Formula & Case & Functional & Remark & net growth per cycle (GPC) of Mo at 100 °C [atoms/nm²] \\
\hline
thermal ALD of Mo on Mo(321) from MoH2Cp2, then O2 & doses: 10 Pa for 2 s then 100 Pa for 10 s, with 5 s purges & a mean-field microkinetic model on rev-vdW-DF2 (worse than guessing on published processes) & this model missed its lab check; every site acts as a step edge in the model; the precursor already loosens a ligand as it lands; the model has no sink for the precursor's carbon, so any that stays limits growth; saturation is unsure, as dense layers rebuild the surface; self-limited growth, with solid MoO2 favoured; the cycles swing, perhaps falsely, and their mean is taken & 0.50 \\